- LiTlCl4 [C2/m, #12], two-dimensional (2D) nanosheet, 2 layers: DFT-LDA calculated smallest direct gap 2.289 eV
- CdHg2Zn2Te5(100) surface [C2, #5], 15.0 Å film: DFT (PBEsol) calculated smallest direct gap 1.041 eV
- MgZnSe2 [Pmn21], (100) surface, 6.1 Å film: HSEsol calculated smallest direct gap 3.248 eV
- ordered PdSe0.5S1.5 [Pc, #7]: hybrid DFT (HSE06) calculated smallest direct gap 1.601 eV
- FrScSe2 [P63/mmc]: N12-SX calculated smallest direct gap 2.618 eV
- Mg2HgZnSe4 [I-42m], (100) surface, 5.9 Å film: DFT (r2SCAN) calculated smallest direct gap 1.099 eV
- SrWO4(010) surface [P2/c, #13], 11.6 Å film: HISS calculated smallest direct gap 6.175 eV
- 2H-WTe2 [P63/mmc], sheet, 2 layers: PBE0@PBE calculated smallest direct gap 2.160 eV
- ZrSn2S2Se4 [C2/m]: HSE06+D3 calculated smallest direct gap 1.417 eV
- CsBr2 [I4/mmm, #139]: HISS+SOC calculated smallest direct gap 3.544 eV
- InP, (100)-cut slab, about 14 Å thick, with N for the outermost P: DFT (r2SCAN) calculated smallest direct gap 0.478 eV
- KScSe2, (11-20)-cut slab, about 14 Å thick (on the ordered crystal's own axes): HSE12 calculated smallest direct gap 2.763 eV